{"formula": "Zn3In2Te6", "sg": "C2", "case": "temperature: 300", "xc": "r2SCAN+rVV10", "lattice contribution to the c-axis thermal conductivity at room temperature from Boltzmann transport theory at the r2SCAN level [W/mK]": 4.49}
{"formula": "cubic KAlO2", "xc": "r2SCAN", "mass per unit volume [g/cm3]": 2.56, "E_hull (compound itself excluded from the hull) [meV atom⁻¹]": 80, "energy of cohesion [eV per atom]": 5.26}